Calculated properties

Formula & Symmetry & Case & Method & Remark & Result \\
\hline
interstitial hydrogen in amorphous indium–gallium–tin–zinc oxide, In:Ga:Sn:Zn = 2:1:1:2 & - & Δμ = 0 relative to ½H₂, E_F = CBM, sample 3 with 145 atoms & HSE06 (relaxed in HSE06) & a learned potential made the glass; the activation energy is too high, to judge by measurements on In-Ga-Zn oxides & formation plus migration energy for long-range diffusion, from the lowest-energy site, charge state +1 0.16 eV \\
zincblende gallium(III) phosphide & F4̄3m, cubic & Ga-site Cr, charge 0, spin 3/2, about C3v symmetry, nucleus: P with 3 Ga at 2.35 to 2.38 Å and 1 Cr at 2.36 Å, 2.36 Å from the atom with the most spin, mean of 3 alike & PBEsol on HSE06 geometries & the isotropic part lacks core polarization; in a test radical the isotropic part was over 25% off the all-electron value & ³¹P isotropic hyperfine interaction a_iso -45.0 MHz; ³¹P dipolar HFC A_dip (A∥ = A_iso + 2A_dip) -8.99 MHz \\
Ag at the coincidence interface of Ru(0001) with Ti-terminated TiN(111) & - & substituting for Ru 1.2 Å from the interface plane, one solute atom per 1.01 nm², matched at 16:13 surface cells, rotated by 13.9°, TiN strained by 0.3% and 0.3% & r2SCAN meta-GGA & not checked against measurements; an idealized interface, with no sites tried inside the TiN & energy of the segregated solute minus that of the solute on a substitutional site in bulk Ru -0.67 eV \\
CuBe & Pm3̄m, cubic & (110)[11̄1] shear loading, all other σ_ij = 0 & RPBE & - & τ_true at shear strain γ = 1.4% 0.55 GPa; τ_true at shear strain γ = 3.5% 1.38 GPa; τ_true at shear strain γ = 7% 2.57 GPa; τ_true at shear strain γ = 10.5% 3.43 GPa; τ_true at shear strain γ = 14% 3.81 GPa; τ_true at shear strain γ = 17.5% 4.32 GPa \\
Mn substituting for Al at the coincidence interface of NiAl(110) with N-terminated wurtzite AlN(000-1) & - & one solute atom per 0.93 nm², matched at 8:11 surface cells, rotated by 12.4°, AlN strained by 3.7% and -2.7% & RPBE & the same calculation in r2SCAN missed its lab check; an idealized interface, with no sites tried inside the AlN; the conductor would break within itself first; includes a transfer of charge that parted faces wouldn't have & solute-induced change in the work of separation per solute atom in the Rice-Wang model, solute on the AlN side after fracture (negative = embrittling) -0.70 eV \\
amorphous In-Ga mixed oxide with a molar In-to-Ga ratio of 1:2 & - & In atom (bonded to 6 O; 2.88 Å from the defect) at interstitial H (charge +1; as a hydroxyl; nearest metals Ga at 2.3 Å, In at 2.4 Å, In at 2.6 Å, Ga at 2.7 Å and In at 2.9 Å) & r2SCAN meta-GGA & not checked against measurements; a learned potential made the glass; without the cell's charged background, about 0.2 eV higher per unit of positive charge; with the core hole its sign may differ & initial-state In 1s core-level binding energy shift relative to the In average in the defect-free film -0.09 eV; initial-state In 1s core-level shift (CLS) from the same atom's binding energy in the pristine structure 0.18 eV \\
near-interface N vacancy in SiO₂/GaN(11̄00) & - & 4.4 Å into the GaN from interface 1, at a site bonded to 4 Ga, Fermi level at the VBM of GaN, against N2 molecules & HISS & one site in one model; not checked against measurements & formation energy of the defect with charge q = +3 -0.44 eV; formation energy of the defect with charge q = +2 0.35 eV; formation energy of the defect with charge q = +1 1.10 eV; formation energy of the defect with charge q = 0 4.53 eV; formation energy of the defect with charge q = -1 8.11 eV \\
Al(acac)(CH3) adsorbed on Al-terminated NiAl(100) & - & acac: acetylacetonate & rev-vdW-DF2 & this method missed its lab check & formation energy relative to Al(s), CH₄(g), H₂O(g) and H₂(g) 1.12 eV \\
Re/1T-TiS₂ monolayer with one upper-face S monovacancy (one Re atom, no substrate) & - & at the lowest-energy site & r2SCAN+rVV10 & - & height above the mid-plane of the sheet 1.00 Å; atoms-in-molecules (AIM) charge on Re 0.53 e; Hirshfeld magnetic moment of Re 0.01 μB; total spin moment of the cell 1 μB; minimum Re–S distance 2.25 Å; minimum Re–Ti distance 2.39 Å \\
amorphous In-Ga-Zn oxide (In:Ga:Zn = 2:1:3) & - & O atom (bonded to 1 In, 2 Ga and 1 Zn; 3.05 Å from the defect) at interstitial H (charge -1; as a hydroxyl; nearest metals Zn at 2.3 Å, In at 2.5 Å, Zn at 2.6 Å, In at 2.8 Å and In at 2.8 Å) & HSE06 on r2SCAN geometries & such values missed their lab check; a learned potential made the glass; it may ionize in a larger cell; metals trap two of the electrons, and in HSE06 such forms are almost never as stable as charge +1 & ¹⁷O quadrupole coupling constant (C_Q) 2.06 MHz \\
gaseous LaH(OMe)2 & - & name: hydridodimethoxolanthanum & binary-encounter-Bethe (BEB) theory on G0W0 levels//ωB97X-D3(BJ) & not checked against measurements & maximum total electron ionization cross section σ_max 16.9 Å²; electron energy at the ionization cross section maximum 74 eV \\
amorphous In-Zn mixed oxide with a molar In-to-Zn ratio of 1:1 & - & In atom (neighbours O at 2.09, 2.14, 2.17, 2.23 and 2.46 Å; H at 1.83 Å; nearest metal Zn at 2.80 Å; 1.83 Å from the defect) at an O vacancy holding two H (charge 0; as two H on metals; the missing O was bonded to 3 In and 1 Zn; nearest metals Zn at 1.9 Å, In at 2.1 Å, In at 2.2 Å, In at 2.8 Å and In at 3.0 Å) & HSE06 ΔSCF on r2SCAN geometries & not checked against measurements; a learned potential made the glass & In 3d binding energy relative to the average for indium in the defect-free film -0.20 eV \\
bixbyite In2O3 & Ia-3 & interstitial H next to interstitial O, net spin 1 μB at charge +2 and 0 μB at charge +1, in a metastable form at charge +1 & HSE06 hybrid DFT & the pair isn't bound at some charges; such energies were too low in their lab check & vertical emission energy for recombination of a conduction band electron with the defect in charge state +2 0.39 eV \\
bare Cu(111) & - & C atom (bonded to O and Co; one of 2 alike) of intact adsorbed dicobalt hexacarbonyl tert-butylacetylene, coverage 0.67 per nm² & RPBE ΔSCF on r2SCAN+rVV10 geometries & its lab check passed, but had no case like this; partly dissociated, with a bond stretched by over 18% & C 1s binding energy (referenced to the Fermi level, calibrated to one measured line) 285.95 eV \\
crystalline MgO & Fm-3m & etch reaction MgO(s) + 2 HCl(g) + 2 NMe3(g) → MgCl2(NMe3)2(g) + H2O(g) & HSE06-D3(BJ)//r2SCAN+rVV10 & only r2SCAN+rVV10 has a lab check's verdict & overall energy of reaction per atom etched -0.98 eV \\
Ni₂Si (dinickel silicide) & Pnma, orthorhombic & interstitial Sn diffusion, cell setting with b < a < c & RPBE on r2SCAN geometries & not checked against measurements; the whole cell distorts, so it may depend on the cell's size & migration energy along [010] 1.78 eV; barrier to migration parallel to the (001) plane 1.90 eV; 3D migration barrier 2.01 eV; highest saddle-point energy along the Sn diffusion path relative to bulk Sn 6.50 eV \\
pristine monoclinic HfO₂(1̄11) & - & surface Hf atom (bonded to 6 O, and to S of the adsorbate; 1.1 Å below the adsorbate-free surface's top heavy atom) beside intact adsorbed MeSH, 0.76 nm⁻² coverage & HSE06 ΔSCF on r2SCAN+rVV10 geometries & its lab check passed, but had no case like this; at best metastable, as a reacted form is lower; less sure for a transition metal in a compound & E_B(Hf 4f7/2) − E_B(substrate Hf 4f7/2) 0.18 eV \\
Cl-doped amorphous In-Ga-O (one Cl_O, In:Ga = 1:5) & - & at an O site with original Ga–O bond lengths of 1.83, 1.95 and 1.95 Å & HISS & a learned potential made the glass; not checked against measurements; one site in one model; one of its charges may have a lower form; includes a lasting rearrangement of the glass & E_CBM - E(-/+) -0.26 eV \\
FeAl (iron monoaluminide) & Pm3̄m, cubic & under [111] uniaxial tensile stress & r2SCAN meta-GGA & a lower, probably false magnetic state was set aside; run without spin, though a magnetic state lies lower at the highest stress & E_strain at tensile strain ε = 1% 1.3 meV/atom; E_strain at tensile strain ε = 2.5% 7.9 meV/atom; E_strain at tensile strain ε = 5% 29.4 meV/atom; E_strain at tensile strain ε = 7.5% 61.3 meV/atom; E_strain at tensile strain ε = 10% 100.9 meV/atom; E_strain at tensile strain ε = 12.5% 146.0 meV/atom \\
8-formula-unit SrHfO₃ perovskite supercell with 1 Zn substituted for Sr & - & unstressed, Pm symmetry, axes ordered a ≤ b ≤ c (pseudocubic) & r2SCAN+rVV10 & not checked against measurements & lattice parameter a 4.055 Å; b-axis length 4.061 Å; lattice parameter c 4.062 Å; formula-unit volume 66.88 Å^3; average bond angle at anions shared by neighboring octahedra 154.6 °; largest cell-angle deviation Δθ_max from 90° 0.9 ° \\
aqueous cleavage of the Ge-Ge bond of Ge(OH)2-Ge on an edge of a ten-atom cage cut from germanium and capped with H, as on a (100) face (a cluster model of germanium) by OH⁻ & - & associative attack at 1 molar etchant, with 3 more water molecules included explicitly & ωB97M-V/SMD//B3LYP-D4 & this method missed its lab check; the change with temperature is unreliable; ωB97M-V's barriers for Ge and SiGe are far above those from measured etch rates & activation free energy at 80 °C (largest rise from the reactants or any earlier minimum) 87.5 kJ/mol; lg(k/s⁻¹) per bond from Eyring theory at 80 °C and c(etchant) = 1 mol/L -0.1 \\
HfZrO4 & Pc & La on Hf's site next to a vacancy of O, polar orthorhombic phase, Hf and Zr in alternate (001) planes, charge 0, spin 1/2, on the O site with 2 Hf and 1 Zr at a mean 2.11 Å, about C1 symmetry, nucleus: La with 7 O at 2.30 to 2.82 Å, part of the defect, 3.7 Å from the atom with the most spin & r2SCAN on HSE06 geometries & the isotropic part lacks core polarization & ¹³⁹La isotropic hyperfine coupling constant 382 MHz; lanthanum-139 axial hyperfine parameter b (with A∥ = a + 2b) 41.9 MHz \\
substitutional N on the O site near the interface of Al₂O₃ on Al₀.₂₅Ga₀.₇₅N(0001) & - & Al₀.₂₅Ga₀.₇₅N(0001̄)/a-Al₂O₃, N face, interface 2, 4.5 Å into a-Al₂O₃, site coordinated by 3 Al & HSE06 hybrid DFT & one site in one model; this method missed its lab check; includes rebonding & ε_vert(+1→0) − E_VBM(Al₀.₂₅Ga₀.₇₅N) 2.70 eV; reorganization energy in the final charge state, q = +1 → 0 1.51 eV; ΔQ = (Σ m_i ΔR_i²)^½ between charge states +1 and 0 4.4 amu^½ Å \\
SiO₂(101) (α-cristobalite, 4.9 single silanols/nm²) & - & band of the Si-O stretch of O bonded to Hf and Si (mixed with the Hf-O stretch of O bonded to Hf and Si; one mode per cell) at the reacting site before the step Hf-O-H* + ZnEt2 → Hf-O-ZnEt* + C2H6 (earlier: HfCl4 binds at O-H and loses Cl as HCl, then H2O replaces the grafted group's Cl with OH, releasing HCl (three times)), 1.6 nm² surface cell & rev-vdW-DF2 & such values missed their lab check in r2SCAN+rVV10 & harmonic normal-mode frequency 1020 1/cm \\
clean (110) surface of molybdenum & - & C atom (bonded to 2 H, O and C; one of 4 alike) of intact adsorbed Hf(OEt)4, 0.65 nm⁻² coverage & RPBE ΔSCF on r2SCAN+rVV10 geometries & its lab check passed, but had no case like this & C 1s binding energy (referenced to the Fermi level, calibrated to one measured line) 286.09 eV \\
α phase of the clean GaAs(001)-c(4×4) surface & - & reaction Si2H6(g) → SiH3* + SiH3* (dissociative adsorption; SiH3 goes to the Ga atom and SiH3 to the As atom) at the two atoms of one dimer (bare Ga and bare As), mid-block dimer, 1.28 nm² periodic cell & HSE06-D3(BJ)//r2SCAN+rVV10 & r2SCAN+rVV10 missed its lab check on barriers & E_a (relative to the adsorbed state) 1.30 eV; transition-state energy relative to the separated reactants 0.54 eV; reverse activation barrier E_a(rev) 1.69 eV; energetic span of the reaction path (largest rise from any state to a later one) 1.30 eV \\
monoclinic zirconium dioxide & - & Zr-site Sr complexed with O-site N, lowest-energy configuration for each charge state & DD-r2SCAN & not checked against measurements & V_rel (q = +3, E_F = VBM) 13.2 Å^3; relaxation volume (charge state +3, electron reservoir at the CBM) 14.2 Å^3; strain derivative of the defect formation energy, dE_f/dε, for biaxial tension in the (001) plane, q = +3, E_F at the VBM -205 meV/%; dE^f/dε under [100] uniaxial tension, charge state +3, E_F = E_V -41 meV/% \\
the reaction RuH2(PF3)4* → RuH2(PF3)3* + PF3* on Al-terminated RuAl(100) precovered with 13.6 H per nm² & - & 1.61 nm² cell & rev-vdW-DF2 & this method missed its lab check on clean surfaces' barriers; an adsorbed state may be short-lived; it may split as it lands; only an estimate, as no saddle converged & activation energy from the adsorbed reactant 0.53 eV \\
beta-gallium(III) oxide & - & Li interstitial complexed with Ga-site Zn, charge +2, spin 1, on the Ga site with 4 O at a mean 1.84 Å, about Cs symmetry, nucleus: O with 3 Ga at 1.86 to 1.99 Å, 2.43 Å from the atom with the most spin, mean of 2 alike & HSE06 hybrid DFT & - & ¹⁷O HFC principal value A_ii (lowest in magnitude) -7.23 MHz; principal component of A(¹⁷O) with the second-largest magnitude -7.34 MHz; principal component of A(¹⁷O) with the largest absolute value -52.2 MHz; core spin-polarisation contribution to A_iso(¹⁷O) 12.7 MHz \\
the reaction SiH3N(CH3)2* → SiH2N(CH3)2* + H* on Co/Si-terminated CoSi(100) precovered with 2.6 acac per nm² & - & 1.56 nm² cell, acac: acetylacetonate & r2SCAN+rVV10//rev-vdW-DF2 & the same calculation in rev-vdW-DF2 missed its lab check on clean surfaces' barriers; it may split as it lands; the energy of spin polarization is rev-vdW-DF2's; the slab's lower magnetic state isn't used; the top lies below the separated reactants or products & activation energy from the adsorbed reactant -0.08 eV \\
diamond cubic silicon & - & substitutional Se impurity complexed with a substitutional Se impurity, lowest-energy configuration for each charge state & DD-r2SCAN & - & algebraically smallest eigenvalue of P_ij, the elastic dipole tensor, in the +1 charge state with E_F at the valence-band edge (positive if the crystal expands) 3.0 eV; intermediate principal double-force moment of the defect (elastic dipole, positive = expansive), charge +1, Fermi level at the top of the valence band 3.0 eV; largest elastic dipole eigenvalue at charge +1, Fermi energy at the valence-band maximum (positive if the lattice expands) 13.5 eV \\
TiN(111) with a full layer of O on the sites of the next N layer and H on one O in three & - & band of the antisymmetric Mo-O stretch of O bonded to Mo (one mode per cell) at the reacting site after the step O-H* + MoO2Cl2 → O-MoO2Cl* + HCl, 0.9 nm² surface cell & r2SCAN+rVV10 & such values missed their lab check in r2SCAN+rVV10; an idealized termination; the product may have lower forms & harmonic normal-mode frequency 952 1/cm; harmonic frequency with H replaced by D 942 1/cm \\